Computed values

LaNi₃Cu₂ (P6/mmm), (202̄1) face, NSP calculation by PBEsol → work function φ 3.92 eV